Calculated properties

Ta3Mo3CN3 (space group P4mm, No. 99), vanadium atom occupying a Mo lattice site (next to 2 N), 1/12 substitution | HISS | average DOS within approximately ±0.4 eV of the Fermi level: 0.289 states/eV per atom
ordered Zr0.5Ti1.5C (space group P-3m1, No. 164), neutral V_Zr, supercell of 36 atoms | TM (remark: doubtful: the average over energy may be far from the value at the Fermi level itself, and can even change the other way) | average DOS within approximately ±0.4 eV of the Fermi level: 0.857 states/eV per atom